Simulation summary

Formula, Space group, System, Theory, Remark, Result
hydrogen interstitial close to the amorphous HfO2/amorphous SiO2 interface, -, "2.3 Å into the amorphous SiO2 from interface 2, bonded to 1 O at charge +1, bonded to 1 Si at charge -1", HISS, "one site in one model; a metastable level in HSE06; includes a wider rearrangement of the stack; the H stays a proton, with its electrons on the stack's own atoms; not converged with the cell's size; the same calculation in HSE06 missed its lab check", transition level above valence band of amorphous HfO2 (0/-1) 2.99 eV
amorphous In-Ga-Zn-O (In:Ga:Zn = 3:1:1), -, "O atom (neighbours In at 2.03 Å (which has 6 O), In at 2.06 Å (6 O), In at 2.09 Å (6 O)), defect-free, quenched sample 2, 1 eV broadening, energy scale calibrated to ZnO's measured peak", r2SCAN with a full core hole, such values missed their lab check; a learned potential made the glass, onset of the O K-edge absorption (where the cross-section reaches 0.25 Mb) 531.58 eV; centroid of the O K-edge absorption (over 528 to 548 eV) 538.36 eV; peak energy of the O K-edge absorption (1st of 2 peaks) 533.5 eV; peak energy of the O K-edge absorption (2nd of 2 peaks) 538.2 eV
amorphous In-Ga-Zn-O (In:Ga:Zn = 4:2:3), -, "O atom (bonded to 2 In, 1 Ga and 1 Zn; 3.86 Å from the defect) at interstitial H (charge +1; as a hydroxyl; nearest metals Zn at 2.2 Å, Zn at 2.6 Å, In at 2.6 Å, In at 2.7 Å and In at 2.8 Å)", HSE06 on r2SCAN geometries, such values missed their lab check; a learned potential made the glass, quadrupole coupling C_Q of ¹⁷O -2.37 MHz
4H-SiC, -, "substitutional Ga impurity at the Si site, 4H polytype, hexagonal (h) Si site, charge -1", hybrid DFT (HSE06), "from a small supercell, whose images affect the defect strongly", on-site force constant of Ga (softest direction) 18.9 eV/Å²; on-site force constant of Ga (intermediate direction) 19.6 eV/Å²; on-site force constant of Ga (stiffest direction) 19.6 eV/Å²
the bcc W(110) / fcc Rh(111) junction, -, "listed from the bottom up, matched at 5:6 surface cells, strained by up to 1.9%, each crystal's close-packed rows turned from the last one's by 19°", PBEsol + Landauer transport, the same calculation in r2SCAN missed its lab check; an idealized interface; a lower structure may exist, specific resistance 1.37 fΩ m²; mean electron reflection probability (incident from the lower W) 47.1 %; mean electron reflection probability (incident from the upper Rh) 79.4 %; Landauer conductance per area 0.4604 ×10¹⁵ S/m²
"platinum (111) surface, bare before adsorption, with 7.5 × 10¹⁴ Br atoms/cm² adsorbed", -, "removal of one surface atom as PtBr(g), 0.80 nm² cell", r2SCAN+rVV10, "not checked against measurements; a rebuilt layer, which a real surface needn't reach; an upper bound", "removal energy (at the easiest site found, with any ligands taken from the surface) 4.72 eV"
β-Si3N4, -, "Si-on-N antisite, on the N site with 3 Si neighbours at a mean 1.73 Å, net spin 1 μB at charge 0 and 0 μB at charge -1, in a metastable form at charge -1", HISS, one charge is never the lowest (negative U); this method missed its lab check, transition level above valence band (0/-1) 4.82 eV; transition level below conduction band (0/-1) 1.81 eV
isolated system of one neutral bromine atom and one neutral niobium atom, -, "lowest electronic state found, spin-unrestricted", scalar-relativistic r2SCAN, -, expectation value of S² (0.3 Å apart) 1.00; expectation value of S² (0.35 Å apart) 0.00; expectation value of S² (0.4 Å apart) 0.00; expectation value of S² (0.45 Å apart) 0.00; expectation value of S² (0.5 Å apart) 2.00; expectation value of S² (0.6 Å apart) 0.00
gaseous Ga(SMe)3, -, name: tris(methanethiolato)gallium, ωB97M-V//ωB97X-D3(BJ), -, Ga 4p share of the extra electron's orbital in the relaxed anion 34 %; S 3p share of the extra electron's orbital in the relaxed anion 31 %; Ga 4s share of the extra electron's orbital in the relaxed anion 24 %; share of the extra electron's orbital in the relaxed anion that lies outside the free atoms' occupied shells 7 %; root-mean-square radius of the extra electron's orbital in the relaxed anion 2.3 Å
"OH/H-terminated Si(100)-(2×1) (one of each per dimer, all OH on the same side of the dimer row)", -, "reaction O-H* + SiCl4 → O-SiCl3* + HCl (first ligand exchange), 1.18 nm² cell", r2SCAN+rVV10, -, "change in the cell's outward dipole (at the transition state, from the surface before the step) -0.54 e Å; Hirshfeld charge of the reacting O atom (at the transition state) -0.19 e; Hirshfeld charge of the reacting H atom (at the transition state) 0.11 e; Hirshfeld charge of the reacting Si atom (at the transition state) 0.39 e; Hirshfeld charge of the reacting Cl atom (at the transition state) -0.18 e; change in the cell's outward dipole (after the step, with any gaseous product gone, from the surface before the step) -0.14 e Å"
CH3CHCH2 adsorbed on Co/Si-terminated CoSi(100) precovered with 15.4 Si per nm², -, 1.17 nm² cell, optB88-vdW//rev-vdW-DF2, the same calculation in rev-vdW-DF2 missed its lab check on clean surfaces; the surface itself rearranges, adsorption energy (negative if bound) -1.74 eV; change in adsorption energy from the clean surface (positive if weaker) -0.46 eV
"TaF5-adsorbed hydroxylated anatase TiO2 (001) surface, 4.7 terminal OH groups/nm²", -, "coverage 0.78 per nm², intact", r2SCAN+rVV10, "partly dissociated, with a bond stretched by over 18%; the real surface's reconstruction is left out; a bond of the surface opens", deformation energy of the surface 4.29 eV; deformation energy of the adsorbate 3.56 eV; interaction energy of the deformed adsorbate and surface -10.15 eV; nonlocal dispersion term of the adsorption energy -0.44 eV; zero-point energy change on adsorption 0.03 eV; highest harmonic wavenumber of the adsorbate 825 cm-1
Zn cluster with 5 atoms on Ru(0001), -, lowest heaped or upright form, r2SCAN+rVV10, the program warned about an electronic state, shortest Zn-Zn distance within the cluster 2.46 Å; shortest distance to a surface Ru atom 2.56 Å; net Bader charge on the cluster 0.66 e; net Hirshfeld spin moment on the cluster 0.0 μB; adhesion energy against the free cluster frozen in this shape (positive if bound) 9.25 eV
an N vacancy near the interface of Si3N4 on the polar faces of GaN, -, "3.9 Å into the GaN from interface 1, the Ga face, (0001), of GaN against Si3N4, at a site bonded to 4 Ga", hybrid DFT (HSE06), one site in one model, "net spin moment (charge state 0) 1 μB; shortest distance across the vacancy, Ga-Ga (charge state 0) 2.91 Å; largest Hirshfeld spin of one atom, on Ga (charge state 0) 0.29 μB"
short-circuited MoN(0001)/AlN(0001)/MoN(0001) capacitor with a wurtzite film and N-terminated electrodes, -, "8 cation planes thick, NiAs-type MoN strained to fit the film, abrupt single-domain model", LDA on r2SCAN+rVV10 geometries, the same calculation in r2SCAN+rVV10 missed its lab check; an electrode reconstructed; includes any change in the interface's bonding, change in the electron barrier on polarization switching (pointing away from the electrode minus toward it) -0.69 eV
elementary step Mo(NH2)(HF)F3* → Mo(NH2)F3* + HF* on the Mo/N termination of β-Mo2N(001), -, -, harmonic transition-state theory on r2SCAN+rVV10//rev-vdW-DF2, the same calculation in rev-vdW-DF2 missed its lab check on barriers; may include the slab's own magnetism, log10 of the forward rate constant in s⁻¹ (200 °C) 10.4; log10 of the forward rate constant in s⁻¹ (300 °C) 10.8; log10 of the forward rate constant in s⁻¹ (400 °C) 11.1
amorphous In-Ga-Zn-O (In:Ga:Zn = 1:3:2), -, "O atom (bonded to 2 Ga and 1 Zn at 1.85 to 1.92 Å) (the 2nd highest in coupling of 3 such), defect-free, quenched sample 7", LAK on r2SCAN geometries, such values missed their lab check; a learned potential made the glass, quadrupole coupling C_Q of ¹⁷O 3.95 MHz
Zr2SnC MAX phase, -, r2SCAN structure, hybrid DFT (HSE06), -, ballistic conductance per area (across the (0001) plane) 0.344 ×10¹⁵ S/m²; ballistic conductance per area (across the (10-10) plane) 0.549 ×10¹⁵ S/m²; ballistic conductance per area (across the (11-20) plane) 0.553 ×10¹⁵ S/m²; ballistic conductance per area (across the (10-11) plane) 0.550 ×10¹⁵ S/m²
polar orthorhombic HfO2 (space group 29) with cation-site Be at 3.12% and compensating O vacancies on 1.56% of the O sublattice, -, "(111) film at 0% biaxial strain, one quasi-random Hf31BeO63 cell", r2SCAN+rVV10, -, mean Born effective charge of Be 1.98 e; mean Born effective charge of Hf 5.19 e; mean Born effective charge of O -2.58 e
clean W(110) surface, -, "reaction Ru(tmm)(CO)3 → C7H5O3Ru* + H* (by C-H scission; Ru(tmm)(CO)3 = tricarbonyl(trimethylenemethane)ruthenium) at a full inhibitor layer of butylphosphonic acid (bound by BuPO3H2 → PC4H10O3* + ½ H2; 5.4 per nm²), less one molecule per cell,, 1.48 nm² cell", r2SCAN+rVV10, an unconfirmed saddle; the reference layer relaxed to a lower form, Bader charge of the reacting W atom at the transition state 0.45 e; Bader charge of the reacting C atom at the transition state -0.37 e; Bader charge of the reacting H atom at the transition state -0.24 e
GeH4 + Zn(C2H5)2 → GeH3CH2CH3 + ZnH(C2H5) (gas-phase ligand exchange), -, -, ωB97X-D3(BJ), -, reaction entropy at 298 K and 1 bar 15.4 J/(mol K); zero-point contribution to the reaction enthalpy 1.6 kJ/mol
single Mn atom adsorbed on the bare (001) surface of W2N in the tetragonal β-Mo2N structure, -, -, rev-vdW-DF2, "the same calculation in r2SCAN+rVV10 missed its lab check on metal adatoms; the adatom is metastable, as it's lower once it enters or rearranges the surface; the surface is metastable, as it has a lower form", adsorption energy from the free atom (negative if bound) -3.255 eV
tetragonal (P42/nmc) HfO2 co-doped with 3.12 at.% Al and 3.12 at.% Ta (cation basis), -, "stress-free, one quasi-random Hf30AlTaO64 cell", DFT (r2SCAN), "not checked against measurements; the tetragonal cell is distorted, and is tetragonal only on average; the cell is held, and may deform if free", mean optical permittivity 4.62
Cu, "Fm-3m, no. 225", "cleavage along a (111) plane doped with V at Cu sites, 4.52 V per nm² or 1 per 4 primitive cells of the plane, neutral cell, cut between atomic planes 2.06 Å apart", PBEsol on rescaled r2SCAN geometries, not checked against measurements, relaxed work of separation (both faces together) 3.41 J/m²